| Compound | Symmetry | Case | Method | Remark | Lattice thermal conductivity reduction at 300 K [%] | Thermal resistivity increment ΔW (300 K) [m K/kW] |
|---|---|---|---|---|---|---|
| C | #227 | substitutional Zn, -2 charge state, 1 × 10²⁰ defects per cm³, excluding phonon scattering by free carriers | HSE06 (partly with r2SCAN force constants) + T-matrix and Boltzmann transport | the same calculation in r2SCAN missed its lab check on dopants that give free carriers; from a small supercell, whose images affect the defect strongly | 76 | 1.2 |
| β-SiC | - | N substitutional on C, +1 charge state, 1 × 10²⁰ defects per cm³, excluding phonon scattering by free carriers | PBEsol (partly with r2SCAN force constants) + T-matrix and Boltzmann transport | the same calculation in r2SCAN missed its lab check on dopants that give free carriers; the defect's scattering is probably a little low; the change in the bonds probably reaches beyond the atoms calculated | 3.7 | 0.080 |
| cubic GaP | - | phosphorus vacancies, +1 charge state, 1 × 10²⁰ defects per cm³, excluding phonon scattering by free carriers | r2SCAN + T-matrix and Boltzmann transport | this method missed its lab check on dopants that give free carriers; the defect's scattering is probably a little low; a lower structure may have been missed; this charge state may not be the stable one; rough, as an atom is too loosely held to be harmonic | 79 | 36 |
| alpha-GaN | - | Zn interstitial defect, direction-averaged, q = +2, n_def = 1e20 cm⁻³, carrier-phonon scattering not included | HSE06 (partly with r2SCAN force constants) + T-matrix and Boltzmann transport | the same calculation in r2SCAN missed its lab check on dopants that give free carriers; the defect's scattering is probably a little low | 58 | 5.7 |